Calculations on the band of the twist of CH2 bonded to two C (one mode per cell) at the reacting site after the step Si-H* + Si(nPr)(OMe)3 → Si-Si(nPr)(OMe)2* + MeOH on H-saturated Si(100)-2×1 (two H per dimer, one on each Si) (1.2 nm² surface cell) with DFT (PBEsol) (remark: not checked against measurements; the product may have lower forms; rough, from few k-points) yield an IR intensity per cell summed over both in-plane directions of 5.3 km/mol.